Calculated properties

Crystal  System  Method  Remark  E$_{t}$ − E$_{v}$ (0/-1), Si$_{0.5}$Ge$_{0.5}$ [eV]  E$_{t}$ − E$_{v}$ (-1/-2), Si$_{0.5}$Ge$_{0.5}$ [eV]
Si vacancy near the interface of pseudomorphic Si$_{0.5}$Ge$_{0.5}$ on Si(001)  2.0 Å into the Si from interface 1, at a site bonded to 4 Si  HISS  one site in one model; a metastable level in HSE06; a nearby site is lower; a lower state of another sort isn't counted; the same calculation in HSE06 missed its lab check  0.36  0.52